Calculated properties

calcium hafnate (CaHfO3) (P4/mbm) was studied in DFT (r2SCAN), where its ⟨q_Bader⟩(Ca) equals 1.63 e, its ⟨q_Bader⟩(Hf) equals 2.69 e and its ⟨q_Bader⟩(O) equals -1.44 e.
Within r2SCAN+rVV10, SnPuRbS3 (P21/m) is found to have a ⟨q_Bader⟩(Rb) of 0.83 e, a ⟨q_Bader⟩(Pu) of 1.81 e, a ⟨q_Bader⟩(Sn) of 0.87 e and a ⟨q_Bader⟩(S) of -1.17 e.
InPd6Ba2Sb (R-3m) was studied in DFT (r2SCAN), where its ⟨q_Bader⟩(Ba) equals 1.37 e, its ⟨q_Bader⟩(Pd) equals -0.56 e, its ⟨q_Bader⟩(In) equals 0.47 e and its ⟨q_Bader⟩(Sb) equals 0.16 e.
Within DFT (r2SCAN), Mn2YBC (Cm) is found to have a ⟨q_Bader⟩(Y) of 1.81 e, a ⟨q_Bader⟩(Mn) of 0.45 e, a ⟨q_Bader⟩(B) of -1.09 e and a ⟨q_Bader⟩(C) of -1.63 e.
Au3K2 (Immm) was studied in DFT (r2SCAN), where its ⟨q_Bader⟩(K) equals 0.76 e and its ⟨q_Bader⟩(Au) equals -0.51 e.
Y3Lu5O12 (I212121) was studied in DFT (r2SCAN), where its ⟨q_Bader⟩(Lu) equals 2.18 e, its ⟨q_Bader⟩(Y) equals 2.22 e and its ⟨q_Bader⟩(O) equals -1.46 e.
Zn4Pd4Sr3 (I-43m) was studied in DFT (r2SCAN), where its ⟨q_Bader⟩(Sr) equals 1.36 e, its ⟨q_Bader⟩(Pd) equals -0.88 e and its ⟨q_Bader⟩(Zn) equals -0.14 e.
Within DFT (r2SCAN), Mo2GdTlO8 (P-3m1) is found to have a ⟨q_Bader⟩(Tl) of 0.87 e, a ⟨q_Bader⟩(Gd) of 2.28 e, a ⟨q_Bader⟩(Mo) of 2.73 e and a ⟨q_Bader⟩(O) of -1.08 e.
Within r2SCAN+U+rVV10, C10H28Co2N2O18 (P-1) is found to have a ⟨q_Bader⟩(N) of -0.52 e, a ⟨q_Bader⟩(H) of 0.41 e, a ⟨q_Bader⟩(Co) of 1.47 e, a ⟨q_Bader⟩(C) of 0.84 e and a ⟨q_Bader⟩(O) of -1.21 e.
Within r2SCAN+rVV10, C4N4S3 (Pbcn) is found to have a ⟨q_Bader⟩(C) of 0.43 e, a ⟨q_Bader⟩(N) of -1.41 e and a ⟨q_Bader⟩(S) of 1.31 e.
BiNa2Cl6 (C2/m) was studied in r2SCAN+rVV10, where its ⟨q_Bader⟩(Na) equals 0.88 e, its ⟨q_Bader⟩(Bi) equals 1.85 e and its ⟨q_Bader⟩(Cl) equals -0.60 e.
ZrCu7In5 (Imm2) was studied in DFT (r2SCAN), where its ⟨q_Bader⟩(Zr) equals 1.44 e, its ⟨q_Bader⟩(Cu) equals -0.25 e and its ⟨q_Bader⟩(In) equals 0.06 e.
Within DFT (r2SCAN), AgPd2Y3 (Cmmm) is found to have a ⟨q_Bader⟩(Y) of 1.63 e, a ⟨q_Bader⟩(Pd) of -1.75 e and a ⟨q_Bader⟩(Ag) of -1.41 e.
Within DFT (r2SCAN), Ac2Pb2O7 (Fd-3m) is found to have a ⟨q_Bader⟩(Pb) of 2.12 e, a ⟨q_Bader⟩(Ac) of 2.30 e and a ⟨q_Bader⟩(O) of -1.26 e.
Ga2RbP5O16 (Pc) was studied in DFT (r2SCAN), where its ⟨q_Bader⟩(Rb) equals 0.93 e, its ⟨q_Bader⟩(Ga) equals 2.15 e, its ⟨q_Bader⟩(P) equals 3.89 e and its ⟨q_Bader⟩(O) equals -1.54 e.
Within r2SCAN+U, Cr2MnZnO6 (R3) is found to have a ⟨q_Bader⟩(Zn) of 1.38 e, a ⟨q_Bader⟩(Mn) of 1.98 e, a ⟨q_Bader⟩(Cr) of 1.89 e and a ⟨q_Bader⟩(O) of -1.19 e.
Within DFT (r2SCAN), Au5Sr6 (Immm) is found to have a ⟨q_Bader⟩(Sr) of 1.31 e and a ⟨q_Bader⟩(Au) of -1.57 e.
Au3Pt3Hf2 (R32) was studied in DFT (r2SCAN), where its ⟨q_Bader⟩(Hf) equals 1.96 e, its ⟨q_Bader⟩(Pt) equals -0.83 e and its ⟨q_Bader⟩(Au) equals -0.48 e.
Ag5SiO4 (Pnnm) was studied in DFT (r2SCAN), where its ⟨q_Bader⟩(Ag) equals 0.49 e, its ⟨q_Bader⟩(Si) equals 3.29 e and its ⟨q_Bader⟩(O) equals -1.43 e.
Within r2SCAN+rVV10, VFe2Se4 (Cm) is found to have a ⟨q_Bader⟩(Fe) of 0.74 e, a ⟨q_Bader⟩(V) of 1.26 e and a ⟨q_Bader⟩(Se) of -0.69 e.
Within DFT (r2SCAN), Ir6MnCr (P-6m2) is found to have a ⟨q_Bader⟩(Cr) of 1.12 e, a ⟨q_Bader⟩(Mn) of 0.99 e and a ⟨q_Bader⟩(Ir) of -0.35 e.
Within DFT (r2SCAN), AlZnV6 (Amm2) is found to have a ⟨q_Bader⟩(V) of 0.19 e, a ⟨q_Bader⟩(Zn) of -0.83 e and a ⟨q_Bader⟩(Al) of -0.33 e.
Rb4P21I (Cmcm) was studied in r2SCAN+rVV10, where its ⟨q_Bader⟩(Rb) equals 0.81 e, its ⟨q_Bader⟩(P) equals -0.12 e and its ⟨q_Bader⟩(I) equals -0.82 e.
Within DFT (r2SCAN), Mg3CaGeN4 (Cm) is found to have a ⟨q_Bader⟩(Ca) of 1.49 e, a ⟨q_Bader⟩(Mg) of 1.68 e, a ⟨q_Bader⟩(Ge) of 1.91 e and a ⟨q_Bader⟩(N) of -2.11 e.